Calculated properties

| Compound | Space group | System | Method | Formation energy [eV] |
|---|---|---|---|---|
| Al$_{6}$PAsSb$_{4}$ | No. 1 | neutral native phosphorus interstitial, 48-atom cell, from the pure elements | GGA-PBEsol | 1.77 |